Computed values

Calculations on the H-Si pair (H_i–Si_In) in zinc-blende indium phosphide (F-43m, No. 216) (charge +1, spin 1/2, about C3v symmetry, nucleus: In with 4 P at 2.54 to 2.59 Å, 6.86 Å from the atom with the most spin, mean of 3 alike) with HSE06 (remark: this charge is never the stable one) yield a net spin on the atom (in its Voronoi cell) of 0.017 electrons, a net s spin on the atom (in its PAW sphere) of 0.005 electrons, a net p spin on the atom (in its PAW sphere) of 0.011 electrons and a net d spin on the atom (in its PAW sphere) of 0.003 electrons.

With r2SCAN on HSE06 geometries, we obtain for the Ti-La pair (Ti_Hf–La_Zr) in ordered Hf0.5Zr0.5O2 (Pc, No. 7) (polar orthorhombic phase, Hf and Zr in alternate (001) planes, charge -2, spin 1/2, about C1 symmetry, nucleus: La with 8 O at 2.21 to 2.83 Å, part of the defect, 3.58 Å from the atom with the most spin) a net spin on the atom (in its Voronoi cell) of 0.004 electrons.

Calculations on vanadium at the In position in bixbyite indium oxide (charge +1, spin 1/2, on the In site with 6 O at a mean 2.19 Å, about C2 symmetry, nucleus: V with 6 O at 1.88 to 2.19 Å, part of the defect and with the most spin) with HSE06 yield a net spin on the atom (in its Voronoi cell) of 1.005 electrons, a net s spin on the atom (in its PAW sphere) of 0.007 electrons, a net p spin on the atom (in its PAW sphere) of 0.008 electrons and a net d spin on the atom (in its PAW sphere) of 0.983 electrons.

Calculations on Si on N's site next to Si on N's site in β-Si3N4 (P63/m) (charge +1, spin 1/2, on the N site with 3 Si at a mean 1.73 Å and the N site with 3 Si at a mean 1.73 Å, about C3 symmetry, nucleus: Si with 4 Si at 2.20 to 2.43 Å, part of the defect, 2.43 Å from the atom with the most spin) with HSE06 (remark: this charge is never the stable one) yield a net spin on the atom (in its Voronoi cell) of 0.317 electrons, a net s spin on the atom (in its PAW sphere) of 0.009 electrons, a net p spin on the atom (in its PAW sphere) of 0.132 electrons and a net d spin on the atom (in its PAW sphere) of 0.008 electrons.

Calculations on the Y-Cl pair (Y_Zr–Cl_O) in baddeleyite (zirconia) (charge +1, spin 1/2, on the O site with 3 Zr at a mean 2.09 Å, about C1 symmetry, nucleus: Y with 6 O at 2.17 to 2.36 Å and 1 Cl at 2.74 Å, part of the defect, 3.76 Å from the atom with the most spin) with PBEsol on HSE06 geometries (remark: this charge is never the stable one) yield a net spin on the atom (in its Voronoi cell) of -0.001 electrons.

With HSE06, we obtain for the Zr-Al pair (Zr_La–Al_La) in A-type lanthanum oxide (charge 0, spin 1/2, about Cs symmetry, nucleus: La with 7 O at 2.39 to 2.74 Å, 3.54 Å from the atom with the most spin, mean of 2 alike) (remark: this charge is never the stable one) a net spin on the atom (in its Voronoi cell) of 0.043 electrons, a net p spin on the atom (in its PAW sphere) of 0.002 electrons, a net d spin on the atom (in its PAW sphere) of 0.015 electrons and a net f spin on the atom (in its PAW sphere) of 0.005 electrons.

With r2SCAN on HSE06 geometries, we obtain for the Al-Al pair (Al_Y–Al_Y) in bixbyite yttrium oxide (charge -1, spin 1/2, on the Y site with 6 O at a mean 2.28 Å and the Y site with 6 O at a mean 2.28 Å, about C1 symmetry, nucleus: Y with 6 O at 2.23 to 2.39 Å, 3.76 Å from the atom with the most spin) a net spin on the atom (in its Voronoi cell) of 0.176 electrons.

Calculations on the vacancy-Nb pair (V_O–Nb_Hf) in monoclinic hafnium oxide (charge -1, spin 1, on the O site with 4 Hf at a mean 2.20 Å, about C1 symmetry, nucleus: Hf with 7 O at 2.04 to 2.28 Å, 3.32 Å from the atom with the most spin) with DD-PBE0 on HSE06 geometries yield a net spin on the atom (in its Voronoi cell) of 0.005 electrons.

Calculations on Au on Si's site next to interstitial Mn in diamond cubic Si (Fd-3m) (charge -1, spin 5/2, about C3v symmetry, nucleus: Si with 4 Si at 2.36 to 2.44 Å and 1 Mn at 2.73 Å, 2.73 Å from the atom with the most spin, mean of 3 alike) with r2SCAN on HSE06 geometries (remark: sensitive to the k-mesh) yield a net spin on the atom (in its Voronoi cell) of 0.036 electrons.

With r2SCAN on HSE06 geometries, we obtain for C on Si's site next to N on C's site in 4H-SiC (P63mc) (4H polytype, charge 0, spin 1/2, on the hexagonal site of C and the quasi-cubic site of Si, about Cs symmetry, nucleus: Si with 4 C at 1.87 to 1.90 Å, 2.66 Å from the atom with the most spin, mean of 2 alike) a net spin on the atom (in its Voronoi cell) of 0.035 electrons.

With HSE06, we obtain for the Ti-B pair (Ti_Hf–B_Si) in zircon-type hafnium silicate (charge 0, spin 1/2, about Cs symmetry, nucleus: Si with 4 O at 1.61 to 1.63 Å, 3.87 Å from the atom with the most spin) (remark: a lower, rearranged state exists) a net spin on the atom (in its Voronoi cell) of 0.000 electrons.

Calculations on Rh at the Al position (Rh_Al) in alpha-alumina (R-3c, No. 167) (charge +1, spin 1/2, about C1 symmetry, nucleus: Rh with 6 O at 1.94 to 1.98 Å, part of the defect and with the most spin) with HSE06 yield a net spin on the atom (in its Voronoi cell) of 0.729 electrons, a net s spin on the atom (in its PAW sphere) of 0.003 electrons, a net p spin on the atom (in its PAW sphere) of 0.004 electrons and a net d spin on the atom (in its PAW sphere) of 0.715 electrons.

With PBEsol on HSE06 geometries, we obtain for Fe at the Si position (Fe_Si) in zinc-blende Si0.5Ge0.5 (an ordered alloy, charge 0, spin 2, about C3v symmetry, nucleus: Si with 4 Ge at 2.38 to 2.41 Å, 3.96 Å from the atom with the most spin, mean of 6 alike) (remark: not a gapped ground state in this method) a net spin on the atom (in its Voronoi cell) of 0.035 electrons.

Calculations on the Cu-Zr pair (Cu_i–Zr_Si) in α-quartz silica (charge 0, spin 1/2, about C1 symmetry, nucleus: Si with 4 O at 1.59 to 1.62 Å, 4.74 Å from the atom with the most spin) with DD-PBE0 on HSE06 geometries (remark: this charge is never the stable one) yield a net spin on the atom (in its Voronoi cell) of 0.002 electrons.

With PBEsol on HSE06 geometries, we obtain for the H-Si pair (H_i–Si_Ge) in diamond-cubic germanium (at the measured lattice, charge 0, spin 1/2, about C3v symmetry, nucleus: Ge with 4 Ge at 2.43 to 2.45 Å, 3.71 Å from the atom with the most spin, mean of 3 alike) (remark: this charge is never the stable one; probably depends on the cell's size) a net spin on the atom (in its Voronoi cell) of 0.010 electrons.

Calculations on the F-Cd pair (F_i–Cd_Ga) in wurtzite gallium nitride (charge -1, spin 1/2, about C1 symmetry, nucleus: F with 3 Ga at 1.99 to 2.17 Å, 1 N at 2.24 Å and 1 Cd at 2.37 Å, part of the defect, 2.24 Å from the atom with the most spin) with PBEsol on HSE06 geometries yield a net spin on the atom (in its Voronoi cell) of 0.050 electrons.